DFT results

Crystal  Symmetry  Case  Method  Remark  Result
Bi3InMo2O12  C2/c  Sn incorporated on the In sublattice  r2SCAN with HSE06 band edges  further charges may be stable  emission FWHM at 300 K for hole capture in charge state 0 0.63 eV
LiPrO2  P21/c  Zr on Pr's site  r2SCAN with HSE06 band edges  further charges may be stable  emission FWHM at 300 K for hole capture in charge state 0 0.65 eV
3C-SiC  F-43m  Ni on Si's site  HSE06 hybrid DFT  -  spectral width of the emission at T = 300 K (e⁻ capture, initial q = 0) 0.37 eV
baghdadite (Ca3ZrSi2O9)  -  Li incorporated on the Ca sublattice, crystallographic site 4e, x/a = 0.36, y/b = 0.08, z/c = 0.39  r2SCAN with HSE06 band edges  further charges may be stable  spectral width of the emission at T = 300 K (e⁻ capture, initial q = 0) 0.76 eV
RuPS  P21/c  vacant Ru site  r2SCAN with HSE06 band edges  further charges may be stable  emission FWHM at 300 K for hole capture in charge state 0 0.20 eV
cubic pyrochlore Y2Ge2O7  -  N incorporated on the O sublattice, Wyck. 48f, x/a = 0.42, y/b = 0.12, z/c = 0.12  r2SCAN with HSE06 band edges  further charges may be stable  spectral width of the emission at T = 300 K (e⁻ capture, initial q = 0) 0.70 eV
AgScS2  P-3m1  Sc-on-Ag antisite  r2SCAN with HSE06 band edges  further charges may be stable  emission FWHM at 300 K for hole capture in charge state +1 0.29 eV
ZnCN2  I-42d  Cr incorporated on the Zn sublattice  r2SCAN with HSE06 band edges  -  spectral width of the emission at T = 300 K (e⁻ capture, initial q = +1) 0.65 eV
BaSr2MgSi2O8  P-3m1  Sr vacancy  r2SCAN with HSE06 band edges  further charges may be stable  spectral width of the emission at T = 300 K (e⁻ capture, initial q = -1) 0.84 eV
CaGeSiO5  C2/c  Li on Ca's site  r2SCAN with HSE06 band edges  further charges may be stable  spectral width of the emission at T = 300 K (e⁻ capture, initial q = 0) 0.78 eV
InAl3As4  P-43m  As on Al's site  r2SCAN with HSE06 band edges  -  spectral width of the emission at T = 300 K (e⁻ capture, initial q = +1) 0.24 eV
LaPS4  I41/acd  F incorporated on the S sublattice, Wyckoff position 32g (0.1, 0.11, 0.0)  r2SCAN+rVV10 with HSE06 band edges  further charges may be stable  spectral width of the emission at T = 300 K (e⁻ capture, initial q = 0) 0.55 eV
cassiterite (SnO2)  -  Al incorporated on the Sn sublattice  HSE06 hybrid DFT  -  spectral width of the emission at T = 300 K (e⁻ capture, initial q = 0) 0.72 eV
wolframite-type MgMoO4  P2/c  O vacancy, site 4g at 0.28 0.39 0.06  r2SCAN with HSE06 band edges  further charges may be stable  emission FWHM at 300 K for hole capture in charge state +1 0.69 eV
orthorhombic CdP2  -  Ge incorporated on the P sublattice, 4a (0.12, 0.44, 0.35)  r2SCAN with HSE06 band edges  -  spectral width of the emission at T = 300 K (e⁻ capture, initial q = 0) 0.23 eV
2H-AlN  -  Au interstitial defect  r2SCAN with HSE06 band edges  further charges may be stable  emission FWHM at 300 K for hole capture in charge state -1 0.61 eV